DFT results

SiSSe [#14], free-standing 2D crystal, 2L
functional: HISS
ionization energy: 7.3 eV

InGaAsSb [Cm], (010) surface, 6.5 Å film
functional: sX-LDA
ionization energy: 5.3 eV

SrMg2Bi2 [#12], (110) slab, 9.0 Å thick film
functional: HISS
ionization energy: 4.8 eV

SnZnSSe [P3m1], sheet, 1 layer
functional: LDA
remark: doubtful
ionization energy: 5.8 eV

germanium monophosphide [#160], free-standing 2D crystal, 2L
functional: r²SCAN+D3(BJ)
remark: doubtful
ionization energy: 5.4 eV

In3GaAlSb5 [#44], (100) slab, 4.5 Å thick film
functional: GGA-PBEsol
ionization energy: 4.8 eV

chromium selenide bromide, Sb_Se defect in a sheet, 1 out of 12
functional: r²SCAN
remark: doubtful
ionization energy: 6.0 eV

CsCaMnCl6 [C2], (100) surface, 10.4 Å film
functional: r²SCAN
ionization energy: 7.0 eV